{"formula": "Y₂O₃(111) (bixbyite, hydroxylated, bridging OH: 3.1 nm⁻²)", "case": "surface Y atom (bonded to 6 O, and to Cl of the adsorbate; 1.5 Å below the adsorbate-free surface's top heavy atom; one of 4 alike) beside reacted HfCl4 (split into Cl3Hf (on O and Y) and Cl (on Y)), coverage 0.52 per nm²", "xc": "r²SCAN on r²SCAN+rVV10 geometries", "remark": "other products may be lower", "Bader charge on Y in the ground state [e]": 2.23, "Bader charge on core-ionised Y, counting the hole's positive charge [e]": 2.54, "range of initial-state Y 3d5/2 core-level shifts among like atoms (max − min) [eV]": 0.50}